DFT results

ZnCdAc4O8 (Cmmm) was studied in HSE (remark: doubtful: the cell and its end members may not have kept one structure), where its ΔH_mix relative to ZnAc2O4 (I4/mmm) and CdAc2O4 (I4/mmm) equals -0.169 meV atom⁻¹.